DFT results

PET-OMAD-S+D3(BJ) (machine-learned potential) run on Bi2SeTe2, ultrathin sheet finished: formation enthalpy = -0.17 eV per atom
EAM (force field) run on TiAlW4 [Cmmm], SL with (m, n) = (1, 1) finished: B0 = 175 GPa
DFT-r2SCAN run on Hf4CN [I-4m2] (remark: doubtful: it includes the strain energy of another functional's geometry) finished: formation enthalpy = -1.09 eV per atom
PET-OMAD-S (machine-learned potential) run on AgAlSeS [I212121], 1 + 1 superlattice finished: maximum zone-centre phonon frequency ω_max of the modelled cell = 416.8 1/cm